DFT results

monoclinic N7P3Pm2 (C2/c, monoclinic) was studied in hybrid DFT (HSE06) (remark: 4f levels left out), where its calculated electronic band gap equals 3.76 eV. Within DFT (r2SCAN), tetragonal AlInY2 (P4/mmm, tetragonal) is found to have a mean atoms-in-molecules (AIM) basin volume for Y of 18.2 Å3, a mean atoms-in-molecules (AIM) basin volume for In of 33.0 Å3 and a mean atoms-in-molecules (AIM) basin volume for Al of 30.4 Å3. Within DFT (r2SCAN), cubic CdF6NaRb2 (Fm-3m, cubic) is found to have a NN Cd–F separation of 2.12 Å, a NN Na–F separation of 2.23 Å and a NN Rb–F separation of 3.08 Å. beta-lanthanum scandium borate was studied in DFT (r2SCAN), where its elastic tensor component C11 equals 295 GPa, its elastic tensor component C12 equals 160 GPa, its elastic tensor component C13 equals 106 GPa, its elastic tensor component C33 equals 180 GPa, its elastic tensor component C44 equals 44.9 GPa and its elastic tensor component C14 equals 33.9 GPa. Within DFT (r2SCAN), triclinic F8K2Ta (P-1, triclinic) is found to have a calculated direct band gap of 2.43 eV and a calculated Eg (with SOC) of 2.43 eV. monoclinic Pt2RhZn6 (C2/m, monoclinic) was studied in DFT (r2SCAN), where its Rh 4d contribution to N(EF) in states per eV per Rh atom equals 0.39, its Pt 5d contribution to N(EF) in states per eV per Pt atom equals 0.16 and its Zn 3d contribution to N(EF) in states per eV per Zn atom equals 0.007. Within r2SCAN+rVV10, monoclinic AgCrO4 (P21/c, monoclinic) is found to have a mean atoms-in-molecules (AIM) basin volume for Ag of 14.7 Å3, a mean atoms-in-molecules (AIM) basin volume for Cr of 7.2 Å3 and a mean atoms-in-molecules (AIM) basin volume for O of 14.3 Å3. CuOsF6 (P-31c) was studied in r2SCAN+U, where its spin splitting between the valence band edges equals 0.62 eV and its width of the fully spin-polarized energy window above the CBM equals 2.29 eV.